crystal & space group & case & functional & remark & result \\
\hline
InAl3As4 & P-43m & P on As's site, an ordered alloy & DFT (r2SCAN) & - & Bader charge of the P atom in charge state 0 -1.89 e \\
MgZn7Se8 & F-43m & interstitial P, an ordered alloy & DFT (r2SCAN) & - & Bader charge of the P atom in charge state +1 -0.10 e; Bader charge of the P atom in charge state 0 -0.38 e; Bader charge of the P atom in charge state -1 -0.55 e \\
bare InN(0001)-2×2 surface with In adatoms & - & neutral P atom on N's site, A = 1.30 nm² per surface cell & r2SCAN+rVV10 & its electronic state is in doubt & P Bader charge, second atomic layer -0.98 e \\